DFT results

formula; symmetry; case; functional; remark; result
single added Rh atom in borophosphosilicate glass of composition B:P:Si = 3:2:14; -; charge 0, mean over cells' lowest sites; r2SCAN; "not checked against measurements; the glass is a bond-switching model"; "solution energy with bulk rhodium as the reference state 3.30 eV; solution energy with a gas-phase Rh atom as reference -2.11 eV"
amorphous Na2Si2O5 network; -; one triplet O2 molecule, at one cell's lowest site, centred 2.87 Å from the nearest atom of the undisturbed glass, closest contact O to Na 2.55 Å; r2SCAN+rVV10; "not checked against measurements; a learned potential made the glass; bonds of the glass change; the search can miss sites where the gas takes an electron or reacts"; "insertion energy (from the gas phase, negative when bound) -0.32 eV; ZPE correction to the solution energy 0.02 eV"
ditantalum nitride (Ta2N); #162; Ga_{Ta} defect; r2SCAN; not checked against measurements; heat of solution of gallium (references: bulk Ga and bulk Ta) 2.51 eV
TiAl; P4/mmm; He trapped at a vacancy of Ti, He next to 4 Ti and 8 Al, including the vacancy's formation, He taken from He gas, removed Ti referred to the pure element; r2SCAN; "not checked against measurements; run without spin, though r2SCAN would give the crystal moments"; "E_sol (no ZPE) 3.18 eV; solution energy E_sol including zero-point energy 3.25 eV"
amorphous TiSi2O6 network; -; one H2O molecule, at one cell's lowest site, centred 2.14 Å from the nearest atom of the undisturbed glass, closest contact O to Ti 2.24 Å; PBE0-D3(BJ) on r2SCAN+rVV10 geometries; "not checked against measurements; a learned potential made the glass; bonds of the glass change"; insertion energy (from the gas phase, negative when bound) -0.65 eV
tantalum carbide (TaC); #225; S_{i} defect, most stable site, S takes a site of C and pushes that atom out, S next to 1 C and 6 Ta, host C displaced off the lattice sites, S taken from S2 gas; PBEsol on rescaled r2SCAN geometries; "not checked against measurements; the small cell strains the interstitial, raising its energy"; "E_sol (no ZPE) 6.23 eV; solution energy including r2SCAN zero-point energy 6.28 eV"
IrSi; Pnma; interstitial Pd; optB86b-vdW on r2SCAN geometries; "not checked against measurements; it pushes an atom of Ir off its site"; E_sol(Pd) vs. bulk Pd 1.60 eV
an extra Ge atom in amorphous silicon oxycarbide with 9% C and no H; -; charge 0, mean over cells' lowest sites; PBEsol on r2SCAN geometries; "not checked against measurements; the glass is a bond-switching model"; "solution energy with bulk germanium as the reference state 1.50 eV; solution energy with a gas-phase Ge atom as reference -2.65 eV"